| Compound | Symmetry | Functional | Result | experiment |
|---|---|---|---|---|
| MoAl$_4$ | #229 | r2SCAN | density 3.33 g cm⁻³; cohesive energy E$_c$ 4.05 eV per atom | MoAl4 (Cm): density = 4.287 g/cm³ (X-ray) |
| Cd(NH3)F2 | Cm | r2SCAN+D4 | density 3.97 g cm⁻³ | - |
| Pt$_8$Ge | #162 | r2SCAN | density 19.78 g cm⁻³; energy relative to competing phases 68 meV atom⁻¹; cohesive energy E$_c$ 5.55 eV per atom; D(E$_F$) 1.21 per eV per atom | - |
| BaMgZnSe$_3$ | #63 | r2SCAN+rVV10 | density 5.18 g cm⁻³; energy relative to competing phases 21 meV atom⁻¹; cohesive energy E$_c$ 3.85 eV per atom | - |
| Zn$_2$OSe | #122 | r2SCAN | density 5.71 g cm⁻³; energy relative to competing phases 102 meV atom⁻¹; cohesive energy E$_c$ 3.22 eV per atom | - |
| CoNi | #166 | r2SCAN | density 9.19 g cm⁻³; energy relative to competing phases 47 meV atom⁻¹; cohesive energy E$_c$ 4.67 eV per atom; D(E$_F$) 1.21 per eV per atom | - |
| Ca2MgMoO6 | P21/c | r2SCAN | density 4.28 g cm⁻³; energy relative to competing phases 0 meV atom⁻¹; cohesive energy E$_c$ 5.75 eV per atom | - |
| La$_4$Rh$_3$ | #220 | r2SCAN+rVV10 | density 8.07 g cm⁻³; energy relative to competing phases -11 meV atom⁻¹; cohesive energy E$_c$ 5.62 eV per atom; D(E$_F$) 0.72 per eV per atom | - |
| Ag15CdMnIn15Se16S16 | P2 | r2SCAN+rVV10 | density 5.33 g cm⁻³; energy relative to competing phases 20 meV atom⁻¹; cohesive energy E$_c$ 3.42 eV per atom | - |
| LaDyAl$_2$O$_6$ | #31 | SCAN | density 7.14 g cm⁻³ | - |
| Sc2Hf2ZrSi3 | Cmcm | r2SCAN | density 6.93 g cm⁻³; energy relative to competing phases 37 meV atom⁻¹; cohesive energy E$_c$ 5.88 eV per atom; D(E$_F$) 0.39 per eV per atom | - |
| RbPtGa$_4$Ge$_2$ | #123 | r2SCAN+rVV10 | density 6.72 g cm⁻³; energy relative to competing phases 42 meV atom⁻¹; cohesive energy E$_c$ 3.70 eV per atom; D(E$_F$) 0.30 per eV per atom | - |